Calculated properties

compound	symmetry	theory	remark	result
VAg3	I4/mmm	HSEsol	not the ground state	D(E) averaged from about 0.2 eV below to about 0.2 eV above E_F 0.333 states/eV per atom; spin polarisation near the Fermi level 7.74 %; largest atomic spin magnetic moment 3.064 μ_B
BaGe5	No. 191	PBEsol	doubtful	D(E) averaged from about 0.2 eV below to about 0.2 eV above E_F 0.316 states/eV per atom
BiAg2LiSe4	No. 82	LDA	-	D(E) averaged from about 0.2 eV below to about 0.2 eV above E_F 0.331 states/eV per atom
Al2Hf5C3	No. 166	AM05	-	D(E) averaged from about 0.2 eV below to about 0.2 eV above E_F 0.243 states/eV per atom